scalar-relativistic r²SCAN run on neutral Ba atom interacting with a neutral La atom in vacuum, minimum-energy electronic state among those found finished: energy of the highest occupied orbital at an internuclear distance of 0.8 Å = -4.70 eV, energy of the highest occupied orbital at an internuclear distance of 0.9 Å = -4.04 eV, energy of the highest occupied orbital at an internuclear distance of 1 Å = -2.89 eV, energy of the highest occupied orbital at an internuclear distance of 1.1 Å = -2.54 eV, energy of the highest occupied orbital at an internuclear distance of 1.2 Å = -2.67 eV, energy of the highest occupied orbital at an internuclear distance of 1.3 Å = -2.97 eV
scalar-relativistic r²SCAN run on neutral He atom interacting with a neutral Ga atom in vacuum, minimum-energy electronic state among those found finished: energy of the highest occupied orbital at an internuclear distance of 0.3 Å = -5.73 eV, energy of the highest occupied orbital at an internuclear distance of 0.35 Å = -5.69 eV, energy of the highest occupied orbital at an internuclear distance of 0.4 Å = -5.63 eV, energy of the highest occupied orbital at an internuclear distance of 0.45 Å = -5.53 eV, energy of the highest occupied orbital at an internuclear distance of 0.5 Å = -5.40 eV, energy of the highest occupied orbital at an internuclear distance of 0.6 Å = -4.76 eV